Relaxed structures from a DFT study of the ligand transfer F* + BCl3 → Cl* + BFCl2, which hands Cl to a top Sc atom (originally bonded to 5 F; already with 1 Cl in place of as many F) on ScF3(100) at its fivefold site

They can include metastable forms and reference structures, such as a clean host or a free molecule. Learned potentials proposed many of the starting structures, and made any amorphous part.

A slab (ClF89Sc30), relaxed in r2SCAN+rVV10 with the first 35 atoms held:
120
Lattice="12.7155 0 0 0 12.7155 0 0 0 27.5" pbc="T T F"
F 8.837 1.39 6.002
F 1.21 3.934 6.002
F 6.298 6.477 6
F 11.379 9.02 6.001
F 3.749 11.561 6.002
Sc 8.912 1.263 7.825
Sc 1.282 3.806 7.824
Sc 6.368 6.349 7.822
Sc 11.455 8.892 7.823
Sc 3.825 11.435 7.824
F 10.866 0.598 7.906
F 0.639 1.844 7.917
F 3.237 3.141 7.907
F 5.725 4.387 7.915
F 8.323 5.684 7.906
F 10.812 6.931 7.918
F 0.694 8.227 7.902
F 3.183 9.474 7.919
F 5.78 10.771 7.904
F 8.268 12.017 7.918
F 4.487 0.663 8.087
F 6.963 1.904 8.101
F 9.573 3.205 8.089
F 12.049 4.447 8.099
F 1.943 5.748 8.091
F 4.419 6.989 8.096
F 7.029 8.292 8.088
F 9.506 9.533 8.1
F 12.117 10.835 8.087
F 1.877 12.076 8.102
Sc 0.005 0.001 8.293
Sc 5.091 2.544 8.293
Sc 10.177 5.087 8.293
Sc 2.548 7.63 8.292
Sc 7.634 10.173 8.293
F 8.956 1.143 9.993
F 1.327 3.7 9.974
F 6.414 6.201 9.974
F 11.518 8.772 9.976
F 3.902 11.323 9.979
F 12.653 0.123 10.207
F 5.038 2.699 10.207
F 10.111 5.255 10.205
F 2.471 7.766 10.209
F 7.547 10.364 10.196
F 6.97 8.285 11.835
F 9.519 3.197 11.914
Sc 1.273 3.804 11.93
Sc 6.368 6.362 11.926
Sc 11.45 8.88 11.93
Sc 3.825 11.444 11.932
F 4.432 0.652 11.998
Sc 8.909 1.266 11.969
F 6.975 1.871 12.031
F 12.068 4.42 12.015
F 1.884 5.733 12.014
F 4.441 6.962 12.005
F 9.525 9.506 11.981
F 12.067 10.799 12.008
F 1.904 12.045 11.99
F 10.821 0.638 12.201
F 0.67 1.892 12.201
F 3.185 3.209 12.162
F 5.76 4.461 12.248
F 8.27 5.755 12.216
F 10.842 6.975 12.212
F 0.643 8.284 12.225
F 3.218 9.532 12.201
Sc 7.632 10.158 12.219
F 5.735 10.834 12.233
F 8.299 12.054 12.209
Sc 5.092 2.549 12.266
Sc 10.17 5.065 12.267
Sc 2.552 7.623 12.271
Sc 0.006 12.698 12.269
F 8.913 1.544 13.99
F 1.225 3.923 13.999
F 6.343 6.653 14
F 11.331 8.999 14
F 3.765 11.586 14.007
F 5.052 2.468 14.217
F 10.199 4.914 14.224
F 2.634 7.525 14.227
F 7.58 9.685 14.153
F 0.101 12.543 14.216
F 8.216 11.984 15.037
Sc 8.823 1.061 15.909
Sc 1.258 3.791 15.916
Sc 6.395 6.478 15.916
Sc 11.421 8.824 15.909
Sc 3.809 11.482 15.923
F 10.735 0.485 16.004
F 6.983 1.804 16.118
F 0.641 1.903 16.091
F 5.758 4.58 16.055
F 8.228 5.761 16.119
F 10.797 6.956 16.139
F 0.586 8.219 16.068
F 3.231 9.584 16.133
Sc 7.693 10.329 16.071
F 5.725 10.835 16.148
F 3.128 3.179 16.178
F 9.544 9.512 16.248
F 4.427 0.609 16.306
Sc 5.111 2.598 16.346
F 9.48 2.965 16.3
F 12.11 4.374 16.282
F 1.903 5.654 16.262
F 4.531 7.034 16.306
F 12.068 10.667 16.295
F 1.95 12.026 16.291
Sc 10.123 4.936 16.365
Sc 2.548 7.623 16.363
F 7.022 8.357 16.434
Sc 12.682 12.66 16.352
Cl 8.26 12.03 17.831
F 12.618 0.093 18.173
F 5.151 2.742 18.168
F 10.068 5.107 18.184
F 2.454 7.75 18.185

A slab (BCl4F89Sc30), relaxed in r2SCAN+rVV10 with the first 35 atoms held:
124
Lattice="12.7155 0 0 0 12.7155 0 0 0 27.5" pbc="T T F"
F 8.837 1.39 6.002
F 1.21 3.934 6.002
F 6.298 6.477 6
F 11.379 9.02 6.001
F 3.749 11.561 6.002
Sc 8.912 1.263 7.825
Sc 1.282 3.806 7.824
Sc 6.368 6.349 7.822
Sc 11.455 8.892 7.823
Sc 3.825 11.435 7.824
F 10.866 0.598 7.906
F 0.639 1.844 7.917
F 3.237 3.141 7.907
F 5.725 4.387 7.915
F 8.323 5.684 7.906
F 10.812 6.931 7.918
F 0.694 8.227 7.902
F 3.183 9.474 7.919
F 5.78 10.771 7.904
F 8.268 12.017 7.918
F 4.487 0.663 8.087
F 6.963 1.904 8.101
F 9.573 3.205 8.089
F 12.049 4.447 8.099
F 1.943 5.748 8.091
F 4.419 6.989 8.096
F 7.029 8.292 8.088
F 9.506 9.533 8.1
F 12.117 10.835 8.087
F 1.877 12.076 8.102
Sc 0.005 0.001 8.293
Sc 5.091 2.544 8.293
Sc 10.177 5.087 8.293
Sc 2.548 7.63 8.292
Sc 7.634 10.173 8.293
F 8.955 1.129 9.989
F 1.368 3.688 9.974
F 6.427 6.217 10.013
F 11.456 8.776 10.01
F 3.853 11.342 9.971
F 12.645 0.131 10.209
F 5.004 2.694 10.209
F 10.056 5.352 10.185
F 2.513 7.741 10.209
F 7.636 10.352 10.192
F 9.508 3.208 11.81
Sc 1.273 3.806 11.926
F 12.066 4.432 11.862
F 6.999 8.283 11.852
Sc 3.81 11.45 11.926
F 4.399 0.666 12.02
Sc 8.9 1.276 11.962
F 6.964 1.865 12.008
F 1.891 5.727 12.032
Sc 6.376 6.369 11.987
Sc 11.451 8.882 11.982
F 12.04 10.812 12.004
F 1.888 12.048 12.011
F 4.448 6.97 12.054
F 0.653 8.279 12.13
F 9.523 9.5 12.149
F 5.732 10.871 12.076
F 10.814 0.667 12.22
F 0.662 1.898 12.207
F 3.174 3.219 12.234
F 5.763 4.458 12.234
Sc 10.177 5.062 12.176
F 3.216 9.535 12.199
Sc 7.621 10.175 12.206
F 8.315 12.067 12.213
Sc 5.087 2.554 12.27
F 8.288 5.736 12.29
F 10.839 6.961 12.276
Sc 2.554 7.626 12.277
Sc 12.707 12.702 12.271
F 8.903 1.636 13.986
F 1.074 3.956 13.998
F 11.547 8.963 14.045
F 3.812 11.545 14.009
F 10.373 4.63 14.118
F 6.337 6.623 14.058
F 7.285 9.833 14.115
F 5.122 2.477 14.222
F 2.544 7.549 14.238
F 0.09 12.533 14.218
F 8.053 12.105 15.003
F 9.517 9.653 15.745
F 8.318 5.684 15.751
F 10.827 6.826 15.781
F 10.721 0.53 15.934
Sc 8.801 1.069 15.889
Sc 1.236 3.785 15.907
Sc 3.79 11.486 15.931
Sc 6.443 6.483 16.022
Sc 11.355 8.79 15.976
Sc 7.654 10.373 16.013
F 0.609 1.906 16.078
F 3.111 3.195 16.073
F 5.792 4.577 16.123
Sc 10.142 4.911 16.06
F 3.186 9.592 16.14
F 7.003 1.857 16.22
F 0.527 8.19 16.236
F 4.409 0.63 16.252
Sc 5.1 2.616 16.347
F 9.496 3.026 16.341
F 1.864 5.645 16.261
F 4.543 7.044 16.262
F 7.071 8.418 16.31
F 12.015 10.65 16.344
F 5.687 10.872 16.27
F 1.926 12.041 16.302
Sc 12.646 12.637 16.344
F 12.068 4.368 16.41
Sc 2.536 7.622 16.377
Cl 8.409 11.998 17.782
F 9.855 5.551 18.049
F 12.539 0.156 18.154
F 4.992 2.711 18.17
F 2.543 7.69 18.203
Cl 9.881 8.244 18.349
Cl 7.35 6.407 18.579
B 9.23 6.536 18.885
Cl 9.582 6.233 20.598

A slab (BCl4F89Sc30), relaxed in r2SCAN+rVV10 with the first 35 atoms held:
124
Lattice="12.7155 0 0 0 12.7155 0 0 0 27.5" pbc="T T F"
F 8.837 1.39 6.002
F 1.21 3.934 6.002
F 6.298 6.477 6
F 11.379 9.02 6.001
F 3.749 11.561 6.002
Sc 8.912 1.263 7.825
Sc 1.282 3.806 7.824
Sc 6.368 6.349 7.822
Sc 11.455 8.892 7.823
Sc 3.825 11.435 7.824
F 10.866 0.598 7.906
F 0.639 1.844 7.917
F 3.237 3.141 7.907
F 5.725 4.387 7.915
F 8.323 5.684 7.906
F 10.812 6.931 7.918
F 0.694 8.227 7.902
F 3.183 9.474 7.919
F 5.78 10.771 7.904
F 8.268 12.017 7.918
F 4.487 0.663 8.087
F 6.963 1.904 8.101
F 9.573 3.205 8.089
F 12.049 4.447 8.099
F 1.943 5.748 8.091
F 4.419 6.989 8.096
F 7.029 8.292 8.088
F 9.506 9.533 8.1
F 12.117 10.835 8.087
F 1.877 12.076 8.102
Sc 0.005 0.001 8.293
Sc 5.091 2.544 8.293
Sc 10.177 5.087 8.293
Sc 2.548 7.63 8.292
Sc 7.634 10.173 8.293
F 8.965 1.152 9.995
F 1.364 3.694 9.974
F 6.432 6.215 10.016
F 11.526 8.779 9.978
F 3.898 11.318 9.975
F 12.645 0.116 10.209
F 5.003 2.707 10.205
F 10.048 5.293 10.193
F 2.467 7.755 10.21
F 7.543 10.365 10.193
F 9.503 3.208 11.922
Sc 1.271 3.808 11.927
F 12.055 4.405 11.874
F 6.965 8.287 11.868
Sc 11.455 8.886 11.931
Sc 3.823 11.442 11.929
F 4.402 0.656 11.976
Sc 8.901 1.265 11.973
F 6.965 1.851 11.999
F 1.862 5.738 12.029
Sc 6.371 6.36 11.996
F 4.433 6.941 12.016
F 9.527 9.494 11.964
F 12.045 10.809 12.041
F 1.892 12.027 11.991
F 10.825 0.667 12.208
F 0.685 1.892 12.194
F 3.177 3.232 12.228
F 5.78 4.441 12.249
Sc 10.18 5.07 12.203
F 10.866 6.967 12.192
F 0.649 8.306 12.219
F 3.234 9.524 12.191
Sc 7.634 10.158 12.212
F 5.742 10.853 12.228
F 8.32 12.052 12.205
Sc 5.087 2.545 12.262
F 8.295 5.759 12.29
Sc 2.556 7.623 12.274
Sc 0.004 12.706 12.271
F 8.887 1.555 13.997
F 1.047 3.96 13.997
F 6.31 6.624 14.05
F 11.32 8.945 14.011
F 3.756 11.571 14
F 7.637 9.729 14.142
F 5.086 2.396 14.2
F 10.44 4.881 14.176
F 2.599 7.534 14.23
F 0.09 12.583 14.221
F 8.222 12.012 15.049
F 8.324 5.71 15.73
Sc 8.804 1.062 15.921
Sc 1.233 3.807 15.906
Sc 11.43 8.829 15.922
Sc 3.806 11.48 15.917
F 10.726 0.518 16.029
F 3.098 3.189 15.984
F 5.782 4.524 16.005
Sc 6.434 6.433 16.031
F 0.598 1.934 16.128
Sc 10.128 4.943 16.15
F 0.581 8.209 16.092
F 3.228 9.583 16.144
Sc 7.695 10.327 16.071
F 5.729 10.851 16.132
F 6.98 1.812 16.159
F 9.544 3.03 16.19
F 10.8 6.924 16.201
F 4.422 0.602 16.267
Sc 5.086 2.601 16.321
F 1.875 5.655 16.262
F 4.535 7.008 16.285
F 7.034 8.392 16.341
F 9.56 9.508 16.267
F 12.067 10.675 16.256
F 1.941 12.038 16.274
F 12.072 4.411 16.432
Sc 2.574 7.617 16.367
Sc 12.676 12.673 16.356
Cl 8.26 12.035 17.836
F 4.826 2.714 18.124
F 9.542 5.221 18.121
F 12.613 0.062 18.178
F 2.443 7.738 18.186
Cl 7.024 6.2 18.542
Cl 7.913 3.277 18.955
B 8.473 4.981 19.098
Cl 9.03 5.513 20.705

A slab (BCl4F89Sc30), relaxed in r2SCAN+rVV10 with the first 35 atoms held:
124
Lattice="12.7155 0 0 0 12.7155 0 0 0 27.5" pbc="T T F"
F 8.837 1.39 6.002
F 1.21 3.934 6.002
F 6.298 6.477 6
F 11.379 9.02 6.001
F 3.749 11.561 6.002
Sc 8.912 1.263 7.825
Sc 1.282 3.806 7.824
Sc 6.368 6.349 7.822
Sc 11.455 8.892 7.823
Sc 3.825 11.435 7.824
F 10.866 0.598 7.906
F 0.639 1.844 7.917
F 3.237 3.141 7.907
F 5.725 4.387 7.915
F 8.323 5.684 7.906
F 10.812 6.931 7.918
F 0.694 8.227 7.902
F 3.183 9.474 7.919
F 5.78 10.771 7.904
F 8.268 12.017 7.918
F 4.487 0.663 8.087
F 6.963 1.904 8.101
F 9.573 3.205 8.089
F 12.049 4.447 8.099
F 1.943 5.748 8.091
F 4.419 6.989 8.096
F 7.029 8.292 8.088
F 9.506 9.533 8.1
F 12.117 10.835 8.087
F 1.877 12.076 8.102
Sc 0.005 0.001 8.293
Sc 5.091 2.544 8.293
Sc 10.177 5.087 8.293
Sc 2.548 7.63 8.292
Sc 7.634 10.173 8.293
F 8.942 1.155 9.998
F 1.281 3.758 10.016
F 6.36 6.225 9.977
F 11.502 8.784 9.978
F 3.9 11.353 9.976
F 12.653 0.082 10.206
F 5.078 2.686 10.207
F 10.188 5.235 10.199
F 2.496 7.717 10.213
F 7.567 10.352 10.199
F 9.485 3.213 11.923
Sc 6.359 6.368 11.931
F 6.913 8.306 11.86
Sc 11.443 8.886 11.931
Sc 3.822 11.454 11.931
F 4.395 0.671 12.02
Sc 8.903 1.265 11.976
Sc 1.275 3.809 12.002
F 9.507 9.472 12.006
F 1.89 12.014 12.022
F 6.965 1.845 12.067
F 0.69 1.878 12.149
F 3.21 3.258 12.1
F 1.836 5.759 12.109
F 8.284 5.803 12.053
F 4.431 6.93 12.11
F 3.255 9.529 12.128
F 12.018 10.809 12.054
F 10.824 0.673 12.173
F 12.043 4.394 12.173
Sc 10.156 5.077 12.218
F 10.871 6.96 12.183
F 0.648 8.332 12.184
Sc 7.625 10.163 12.224
F 5.749 10.88 12.211
F 8.327 12.047 12.216
Sc 5.088 2.558 12.274
F 5.802 4.456 12.257
Sc 2.543 7.641 12.279
Sc 0 12.706 12.272
F 8.941 1.54 14.002
F 1.333 3.775 14.048
F 6.519 6.592 14.025
F 11.328 8.889 14.009
F 3.797 11.528 14.009
F 5.023 2.492 14.224
F 9.876 5.063 14.195
F 2.6 7.717 14.23
F 7.575 9.706 14.165
F 0.05 12.602 14.215
F 8.228 11.998 15.053
F 11.985 4.394 15.763
Sc 8.804 1.069 15.923
Sc 6.413 6.476 15.944
Sc 11.415 8.834 15.923
Sc 3.801 11.488 15.93
Sc 1.221 3.814 16.033
F 1.907 5.714 16.032
F 10.714 0.534 16.068
F 6.968 1.808 16.095
F 5.785 4.587 16.053
Sc 7.688 10.34 16.085
F 12.025 10.689 16.136
F 0.593 1.911 16.166
F 9.402 3.075 16.224
F 3.117 3.205 16.247
Sc 10.117 4.946 16.175
F 10.752 6.935 16.199
F 4.553 7.058 16.209
F 0.558 8.229 16.19
F 3.218 9.612 16.246
F 5.727 10.838 16.15
F 1.941 12.063 16.178
F 4.424 0.613 16.323
F 9.536 9.502 16.273
Sc 5.082 2.608 16.357
F 8.25 5.766 16.421
Sc 2.548 7.628 16.359
F 7.036 8.359 16.445
Sc 12.673 12.682 16.355
Cl 8.24 12.044 17.842
F 10.747 4.861 18.147
F 5.24 2.762 18.17
F 2.546 7.582 18.185
F 12.713 12.451 18.165
Cl 0.676 4.293 18.523
Cl 11.061 2.311 18.878
B 11.529 4.039 19.086
Cl 11.356 4.724 20.723

A slab (Cl2F88Sc30), relaxed in r2SCAN+rVV10 with the first 35 atoms held:
120
Lattice="12.7155 0 0 0 12.7155 0 0 0 27.5" pbc="T T F"
F 8.837 1.39 6.002
F 1.21 3.934 6.002
F 6.298 6.477 6
F 11.379 9.02 6.001
F 3.749 11.561 6.002
Sc 8.912 1.263 7.825
Sc 1.282 3.806 7.824
Sc 6.368 6.349 7.822
Sc 11.455 8.892 7.823
Sc 3.825 11.435 7.824
F 10.866 0.598 7.906
F 0.639 1.844 7.917
F 3.237 3.141 7.907
F 5.725 4.387 7.915
F 8.323 5.684 7.906
F 10.812 6.931 7.918
F 0.694 8.227 7.902
F 3.183 9.474 7.919
F 5.78 10.771 7.904
F 8.268 12.017 7.918
F 4.487 0.663 8.087
F 6.963 1.904 8.101
F 9.573 3.205 8.089
F 12.049 4.447 8.099
F 1.943 5.748 8.091
F 4.419 6.989 8.096
F 7.029 8.292 8.088
F 9.506 9.533 8.1
F 12.117 10.835 8.087
F 1.877 12.076 8.102
Sc 0.005 0.001 8.293
Sc 5.091 2.544 8.293
Sc 10.177 5.087 8.293
Sc 2.548 7.63 8.292
Sc 7.634 10.173 8.293
F 8.974 1.156 10.005
F 1.325 3.693 9.98
F 6.423 6.22 9.978
F 11.534 8.765 9.985
F 3.903 11.324 9.989
F 12.598 0.13 10.204
F 5.022 2.704 10.204
F 10.097 5.32 10.189
F 2.472 7.758 10.209
F 7.556 10.333 10.203
F 9.603 3.192 11.882
Sc 1.291 3.805 11.934
Sc 6.364 6.365 11.93
F 7.026 8.259 11.897
Sc 11.438 8.895 11.937
F 9.548 9.568 11.906
F 1.908 12.106 11.863
F 4.509 0.64 11.999
Sc 8.929 1.259 11.986
F 7.022 1.943 12.027
F 12.086 4.483 12.005
F 1.935 5.711 11.972
Sc 3.822 11.444 11.97
F 4.46 7.012 12.054
F 12.119 10.781 12.073
F 10.821 0.586 12.23
F 0.617 1.925 12.203
F 3.172 3.158 12.21
F 5.713 4.48 12.199
Sc 10.175 5.076 12.168
F 8.264 5.684 12.211
F 10.787 6.987 12.219
F 0.608 8.229 12.229
F 3.159 9.534 12.215
F 5.718 10.76 12.211
F 8.252 12.085 12.223
Sc 5.111 2.542 12.258
Sc 2.538 7.626 12.268
Sc 7.636 10.163 12.261
Sc 0.033 12.701 12.263
F 8.993 1.633 14.002
F 1.168 3.975 14.02
F 6.42 6.551 14.019
F 11.245 8.935 14.027
F 3.574 11.655 13.973
F 5.152 2.541 14.205
F 10.207 4.943 14.199
F 2.523 7.4 14.211
F 7.872 9.667 14.157
F 0.214 12.593 14.208
F 5.842 10.971 15.057
F 8.303 12.042 15.051
Sc 8.937 1.041 15.916
Sc 1.324 3.828 15.929
Sc 6.371 6.48 15.936
Sc 11.324 8.913 15.942
F 3.197 9.545 15.857
Sc 4.005 11.411 15.912
F 10.895 0.641 15.956
F 7.124 1.891 16.139
F 3.192 3.247 16.101
F 5.839 4.571 16.102
Sc 10.156 4.979 16.124
F 0.48 8.223 16.112
Sc 7.513 10.418 16.069
F 4.541 0.623 16.172
F 0.712 1.964 16.169
F 4.5 7.005 16.24
F 12.06 10.719 16.214
Sc 5.191 2.56 16.323
F 1.858 5.688 16.344
F 8.293 5.738 16.327
F 10.745 6.937 16.321
Sc 2.504 7.69 16.318
F 7.025 8.33 16.311
F 9.474 9.547 16.335
F 2.088 12.028 16.325
Sc 0.126 12.668 16.337
F 9.576 3.12 16.408
F 12.081 4.441 16.373
Cl 5.508 10.601 17.781
Cl 8.493 12.164 17.807
F 5.143 2.736 18.146
F 2.465 7.861 18.14
F 12.654 0.061 18.154
